Within PBEsol, In_i migration in ferroelectric orthorhombic HfO2 (path: the lowest for long-range travel along one line, charge +1) (remark: a rival form or path lies close; not checked against measurements) is found to have a lowest principal value of the elastic dipole difference, saddle point minus orientation-averaged ground state (positive = expansive) of -3.5 eV, a middle eigenvalue of ΔP = P_saddle − ⟨P_ground state⟩, with ⟨ ⟩ the average over orientations (positive for lattice expansion) of 3.5 eV and a largest principal value of the saddle-point elastic dipole tensor relative to the orientationally averaged ground-state dipole tensor (positive for lattice expansion) of 20.2 eV.

Within RPBE, diffusion of Ta-site Mo via Ta vacancies in cubic Ta in Im-3m (path: the lowest for long-range travel) (remark: the same calculation in PBEsol missed its lab check) is found to have a lowest principal value of the elastic dipole difference, saddle point minus orientation-averaged ground state (positive = expansive) of 0.6 eV, a middle eigenvalue of ΔP = P_saddle − ⟨P_ground state⟩, with ⟨ ⟩ the average over orientations (positive for lattice expansion) of 1.8 eV and a largest principal value of the saddle-point elastic dipole tensor relative to the orientationally averaged ground-state dipole tensor (positive for lattice expansion) of 1.8 eV.

Within HSE06, Ga_i migration in wurtzite AlN (path: the lowest for long-range travel within one plane, charge +3) (remark: a rival form or path lies close; not checked against measurements) is found to have a lowest principal value of the elastic dipole difference, saddle point minus orientation-averaged ground state (positive = expansive) of 2.2 eV, a middle eigenvalue of ΔP = P_saddle − ⟨P_ground state⟩, with ⟨ ⟩ the average over orientations (positive for lattice expansion) of 6.0 eV and a largest principal value of the saddle-point elastic dipole tensor relative to the orientationally averaged ground-state dipole tensor (positive for lattice expansion) of 12.9 eV.

Within HSE06, diffusion of Si-site Ge via Si vacancies in 4H-SiC in P63mc (path: the lowest for long-range travel, charge 0) (remark: a rival form or path lies close; the pair may not be bound; the supercell may bias an open shell's anisotropy; not checked against measurements) is found to have a lowest principal value of the elastic dipole difference, saddle point minus orientation-averaged ground state (positive = expansive) of 5.1 eV, a middle eigenvalue of ΔP = P_saddle − ⟨P_ground state⟩, with ⟨ ⟩ the average over orientations (positive for lattice expansion) of 9.3 eV and a largest principal value of the saddle-point elastic dipole tensor relative to the orientationally averaged ground-state dipole tensor (positive for lattice expansion) of 32.4 eV.

Ca_i migration in monoclinic ZrO2 in P21/c (path: the lowest for long-range travel within one plane, charge +2) was studied in r2SCAN (remark: a rival form or path lies close; not checked against measurements), where its lowest principal value of the elastic dipole difference, saddle point minus orientation-averaged ground state (positive = expansive) equals 3.8 eV, its middle eigenvalue of ΔP = P_saddle − ⟨P_ground state⟩, with ⟨ ⟩ the average over orientations (positive for lattice expansion) equals 5.1 eV and its largest principal value of the saddle-point elastic dipole tensor relative to the orientationally averaged ground-state dipole tensor (positive for lattice expansion) equals 12.0 eV.

As migration by the interstitial mechanism in HfSiO4 in I41/amd (path: the lowest for long-range travel along one line, charge -1) was studied in HSE06 (remark: a rival form or path lies close; not checked against measurements), where its lowest principal value of the elastic dipole difference, saddle point minus orientation-averaged ground state (positive = expansive) equals -12.5 eV, its middle eigenvalue of ΔP = P_saddle − ⟨P_ground state⟩, with ⟨ ⟩ the average over orientations (positive for lattice expansion) equals -3.6 eV and its largest principal value of the saddle-point elastic dipole tensor relative to the orientationally averaged ground-state dipole tensor (positive for lattice expansion) equals 13.3 eV.

Hf_i migration in diamond (C) (path: the lowest for long-range travel, charge 0) was studied in PBEsol (remark: a rival form or path lies close; the same calculation in r2SCAN missed its lab check), where its lowest principal value of the elastic dipole difference, saddle point minus orientation-averaged ground state (positive = expansive) equals -41.5 eV, its middle eigenvalue of ΔP = P_saddle − ⟨P_ground state⟩, with ⟨ ⟩ the average over orientations (positive for lattice expansion) equals 5.2 eV and its largest principal value of the saddle-point elastic dipole tensor relative to the orientationally averaged ground-state dipole tensor (positive for lattice expansion) equals 48.1 eV.

Diffusion of O-site Cl via O vacancies in B1 MgO (path: the lowest for long-range travel, charge +1) was studied in r2SCAN (remark: a rival form or path lies close; a doubtful electronic state; not checked against measurements), where its lowest principal value of the elastic dipole difference, saddle point minus orientation-averaged ground state (positive = expansive) equals 6.2 eV, its middle eigenvalue of ΔP = P_saddle − ⟨P_ground state⟩, with ⟨ ⟩ the average over orientations (positive for lattice expansion) equals 8.7 eV and its largest principal value of the saddle-point elastic dipole tensor relative to the orientationally averaged ground-state dipole tensor (positive for lattice expansion) equals 18.8 eV.

Within PBEsol, diffusion of O-site Cl via O vacancies in theta-Al2O3 (path: the lowest for long-range travel along one line, charge +3) (remark: not checked against measurements) is found to have a lowest principal value of the elastic dipole difference, saddle point minus orientation-averaged ground state (positive = expansive) of -11.8 eV, a middle eigenvalue of ΔP = P_saddle − ⟨P_ground state⟩, with ⟨ ⟩ the average over orientations (positive for lattice expansion) of 6.0 eV and a largest principal value of the saddle-point elastic dipole tensor relative to the orientationally averaged ground-state dipole tensor (positive for lattice expansion) of 13.9 eV.

Within PBEsol, Fe_i migration in monoclinic hafnium zirconium oxide HfZrO4 in Pc (an ordered alloy, path: the lowest for long-range travel along one line, charge +3) (remark: a change of spin could lower the barrier; a rival form or path lies close; the supercell may bias an open shell's anisotropy; not checked against measurements) is found to have a lowest principal value of the elastic dipole difference, saddle point minus orientation-averaged ground state (positive = expansive) of -18.7 eV, a middle eigenvalue of ΔP = P_saddle − ⟨P_ground state⟩, with ⟨ ⟩ the average over orientations (positive for lattice expansion) of -6.7 eV and a largest principal value of the saddle-point elastic dipole tensor relative to the orientationally averaged ground-state dipole tensor (positive for lattice expansion) of 13.6 eV.

Within r2SCAN, S_i migration in beta-Si3N4 (path: the lowest for long-range travel along one line, charge 0) (remark: not checked against measurements) is found to have a lowest principal value of the elastic dipole difference, saddle point minus orientation-averaged ground state (positive = expansive) of -12.2 eV, a middle eigenvalue of ΔP = P_saddle − ⟨P_ground state⟩, with ⟨ ⟩ the average over orientations (positive for lattice expansion) of -0.9 eV and a largest principal value of the saddle-point elastic dipole tensor relative to the orientationally averaged ground-state dipole tensor (positive for lattice expansion) of 5.9 eV.

Diffusion of Ga-site Sn via Ga vacancies in beta-Ga2O3 (path: the lowest for long-range travel along one line, charge -2) was studied in HSE06 (remark: depends on the cell's size; not checked against measurements), where its lowest principal value of the elastic dipole difference, saddle point minus orientation-averaged ground state (positive = expansive) equals -4.0 eV, its middle eigenvalue of ΔP = P_saddle − ⟨P_ground state⟩, with ⟨ ⟩ the average over orientations (positive for lattice expansion) equals 4.5 eV and its largest principal value of the saddle-point elastic dipole tensor relative to the orientationally averaged ground-state dipole tensor (positive for lattice expansion) equals 15.2 eV.

Within r2SCAN, Na_i migration in anatase TiO2 in I41/amd (path: the lowest for long-range travel, charge +1) (remark: not checked against measurements) is found to have a lowest principal value of the elastic dipole difference, saddle point minus orientation-averaged ground state (positive = expansive) of -7.2 eV, a middle eigenvalue of ΔP = P_saddle − ⟨P_ground state⟩, with ⟨ ⟩ the average over orientations (positive for lattice expansion) of 5.1 eV and a largest principal value of the saddle-point elastic dipole tensor relative to the orientationally averaged ground-state dipole tensor (positive for lattice expansion) of 9.5 eV.

Within HSE06, diffusion of O-site Cl via O vacancies in cubic Y2O3 (path: the lowest for long-range travel, charge +3) (remark: a rival form or path lies close; not checked against measurements) is found to have a lowest principal value of the elastic dipole difference, saddle point minus orientation-averaged ground state (positive = expansive) of -0.6 eV, a middle eigenvalue of ΔP = P_saddle − ⟨P_ground state⟩, with ⟨ ⟩ the average over orientations (positive for lattice expansion) of 3.6 eV and a largest principal value of the saddle-point elastic dipole tensor relative to the orientationally averaged ground-state dipole tensor (positive for lattice expansion) of 13.3 eV.

Within PBEsol, La migration by the interstitial mechanism in bixbyite In2O3 in Ia-3 (path: the lowest for long-range travel, charge +3) (remark: not checked against measurements) is found to have a lowest principal value of the elastic dipole difference, saddle point minus orientation-averaged ground state (positive = expansive) of 2.8 eV, a middle eigenvalue of ΔP = P_saddle − ⟨P_ground state⟩, with ⟨ ⟩ the average over orientations (positive for lattice expansion) of 12.3 eV and a largest principal value of the saddle-point elastic dipole tensor relative to the orientationally averaged ground-state dipole tensor (positive for lattice expansion) of 15.2 eV.

Within PBEsol, Ag migration by the interstitial mechanism in CuAu-I ordered InGaAs2 in P-4m2 (an ordered alloy, path: the lowest for long-range travel, charge +1) (remark: a rival form or path lies close; not checked against measurements) is found to have a lowest principal value of the elastic dipole difference, saddle point minus orientation-averaged ground state (positive = expansive) of -0.4 eV, a middle eigenvalue of ΔP = P_saddle − ⟨P_ground state⟩, with ⟨ ⟩ the average over orientations (positive for lattice expansion) of 1.5 eV and a largest principal value of the saddle-point elastic dipole tensor relative to the orientationally averaged ground-state dipole tensor (positive for lattice expansion) of 2.8 eV.

Within PBEsol, N_i migration in hexagonal La2O3 in P-3m1 (path: the lowest for long-range travel within one plane, charge +3) (remark: not checked against measurements) is found to have a lowest principal value of the elastic dipole difference, saddle point minus orientation-averaged ground state (positive = expansive) of -2.5 eV, a middle eigenvalue of ΔP = P_saddle − ⟨P_ground state⟩, with ⟨ ⟩ the average over orientations (positive for lattice expansion) of -1.2 eV and a largest principal value of the saddle-point elastic dipole tensor relative to the orientationally averaged ground-state dipole tensor (positive for lattice expansion) of 6.3 eV.

Within r2SCAN, Sb migration by the interstitial mechanism in diamond-cubic Ge in Fd-3m (path: the lowest for long-range travel, charge +1) (remark: a rival form or path lies close; this method missed its lab check) is found to have a lowest principal value of the elastic dipole difference, saddle point minus orientation-averaged ground state (positive = expansive) of -5.1 eV, a middle eigenvalue of ΔP = P_saddle − ⟨P_ground state⟩, with ⟨ ⟩ the average over orientations (positive for lattice expansion) of -2.0 eV and a largest principal value of the saddle-point elastic dipole tensor relative to the orientationally averaged ground-state dipole tensor (positive for lattice expansion) of 11.7 eV.

Within PBEsol, Mo_i migration in diamond cubic Si in Fd-3m (path: the lowest for long-range travel, charge 0) (remark: a change of spin could lower the barrier; the same calculation in r2SCAN missed its lab check) is found to have a lowest principal value of the elastic dipole difference, saddle point minus orientation-averaged ground state (positive = expansive) of 6.0 eV, a middle eigenvalue of ΔP = P_saddle − ⟨P_ground state⟩, with ⟨ ⟩ the average over orientations (positive for lattice expansion) of 9.6 eV and a largest principal value of the saddle-point elastic dipole tensor relative to the orientationally averaged ground-state dipole tensor (positive for lattice expansion) of 10.5 eV.

Diffusion of Si-site As via Si vacancies in fluorite-type CoSi2 in Fm-3m (path: the lowest for long-range travel) was studied in RPBE (remark: a rival form or path lies close; not checked against measurements), where its lowest principal value of the elastic dipole difference, saddle point minus orientation-averaged ground state (positive = expansive) equals -3.0 eV, its middle eigenvalue of ΔP = P_saddle − ⟨P_ground state⟩, with ⟨ ⟩ the average over orientations (positive for lattice expansion) equals -2.5 eV and its largest principal value of the saddle-point elastic dipole tensor relative to the orientationally averaged ground-state dipole tensor (positive for lattice expansion) equals 15.0 eV.

Within PBEsol, Na migration by the interstitial mechanism in zinc-blende GaAs in F-43m (path: the lowest for long-range travel, charge +1) (remark: the same calculation in r2SCAN missed its lab check) is found to have a lowest principal value of the elastic dipole difference, saddle point minus orientation-averaged ground state (positive = expansive) of -2.9 eV, a middle eigenvalue of ΔP = P_saddle − ⟨P_ground state⟩, with ⟨ ⟩ the average over orientations (positive for lattice expansion) of 4.9 eV and a largest principal value of the saddle-point elastic dipole tensor relative to the orientationally averaged ground-state dipole tensor (positive for lattice expansion) of 4.9 eV.

Within r2SCAN, B_i migration in alpha-quartz GeO2 in P3121 (path: the lowest for long-range travel, charge +1) (remark: not checked against measurements) is found to have a lowest principal value of the elastic dipole difference, saddle point minus orientation-averaged ground state (positive = expansive) of -5.0 eV, a middle eigenvalue of ΔP = P_saddle − ⟨P_ground state⟩, with ⟨ ⟩ the average over orientations (positive for lattice expansion) of -0.8 eV and a largest principal value of the saddle-point elastic dipole tensor relative to the orientationally averaged ground-state dipole tensor (positive for lattice expansion) of 5.8 eV.

Ru migration by the interstitial mechanism in zinc-blende InP in F-43m (path: the lowest for long-range travel, charge 0) was studied in r2SCAN (remark: a rival form or path lies close; this method missed its lab check), where its lowest principal value of the elastic dipole difference, saddle point minus orientation-averaged ground state (positive = expansive) equals -2.2 eV, its middle eigenvalue of ΔP = P_saddle − ⟨P_ground state⟩, with ⟨ ⟩ the average over orientations (positive for lattice expansion) equals 0.3 eV and its largest principal value of the saddle-point elastic dipole tensor relative to the orientationally averaged ground-state dipole tensor (positive for lattice expansion) equals 4.4 eV.

Within PBEsol, Mn migration by the vacancy mechanism in Cu in Fm-3m (path: the lowest for long-range travel, on Cu's site, paired with a vacancy of Cu) (remark: a rival form or path lies close; this method missed its lab check) is found to have a lowest principal value of the elastic dipole difference, saddle point minus orientation-averaged ground state (positive = expansive) of -0.8 eV, a middle eigenvalue of ΔP = P_saddle − ⟨P_ground state⟩, with ⟨ ⟩ the average over orientations (positive for lattice expansion) of -0.1 eV and a largest principal value of the saddle-point elastic dipole tensor relative to the orientationally averaged ground-state dipole tensor (positive for lattice expansion) of 5.9 eV.